Within vdW-DF2, MoF$_{6}$ precursor or reactant on an unpassivated cubic TaN (100) surface, distorted (0.65 intact molecules per nm²) (remark: the thin slab distorts; the surface is metastable, as it has a lower form; at best metastable, as a reacted form is lower in r2SCAN+rVV10) is found to have a shortest adsorbate–surface F–Ta distance of 2.10 Å.